First-principles data

crystal	theory	remark	result
R-3m Bi(0001) on Pm-3m BaMoO3(110)	r2SCAN+rVV10	-	ideal work of separation (W_sep) 0.455 J m⁻²; d_min (film–substrate) 3.09 Å; ΔΦ (film relative to the substrate) 0.758 eV
RbHoO2(10-14) on a CaF2(111) substrate	r2SCAN+rVV10 with HSE06 band edges	4f levels left out	valence band offset E_v(film) − E_v(substrate) 3.84 eV; conduction band offset E_c(film) − E_c(substrate) -0.593 eV